{"formula": "adsorbed NO on the (10-11) surface of ruthenium", "case": "slab area 0.93 × 10⁻¹⁴ cm² per cell", "xc": "rev-vdW-DF2", "mean energy of adsorption per adsorbed species at 11.9 nm⁻² (more negative = stronger binding, zero = unbound) [eV]": -2.73, "mean energy of adsorption per adsorbed species at 13.0 nm⁻² (more negative = stronger binding, zero = unbound) [eV]": -2.64, "mean energy of adsorption per adsorbed species at 15.1 nm⁻² (more negative = stronger binding, zero = unbound) [eV]": -2.46}
{"formula": "an adlayer of PhMe on Mo(110)", "case": "1.12 nm² cell", "xc": "RPBE//rev-vdW-DF2", "remark": "not checked against measurements; a forced packing, past saturation", "mean energy of adsorption per adsorbed species at 3.6 nm⁻² (more negative = stronger binding, zero = unbound) [eV]": 1.09}